DFT results

* tetragonal CaCu2P2 (P4/nmm, no. 129): MACE-MPA-0 (machine-learned potential) E_form -0.55 eV/atom
* Al3GaPAs2Sb (P1): DFT (r2SCAN) E_form -0.49 eV/atom
* Ba2Pt4Cu5Au (Cmmm): DFT-PBEsol E_form -0.29 eV/atom
* monoclinic Li2PbGeS2Se2 (P2, no. 3): AM05 (remark: doubtful: it includes the strain energy of another functional's geometry) E_form -0.74 eV/atom
* Na3AuCo4O8 (Imm2): DFT-PBEsol E_form -1.16 eV/atom
* Rb2BaCd2SeS3 (Cm): AM05 (remark: doubtful: it includes the strain energy of another functional's geometry) E_form -1.21 eV/atom
* tetragonal LaRuNAs (P4/nmm, no. 129): hybrid DFT (HSE06) (remark: doubtful: it includes the strain energy of another functional's geometry) E_form -0.98 eV/atom
* Bi6Sb4SeS (C2/m): r2SCAN+rVV10 E_form -0.04 eV/atom
* Hf3ZrSe12 (Cm): rev-vdW-DF2 (remark: doubtful: it includes the strain energy of another functional's geometry) E_form -1.04 eV/atom
* Pt7Ni4 (P-1): DFT (r2SCAN) (remark: doubtful) E_form -0.09 eV/atom
* trigonal Hf3TiSe5Te3 (P3m1, no. 156): DFT (r2SCAN) (remark: doubtful: it includes the strain energy of another functional's geometry) E_form -1.28 eV/atom
* tetragonal Pb3Sn2SSe4 (I4/mmm, no. 139): DFT (r2SCAN) E_form -0.57 eV/atom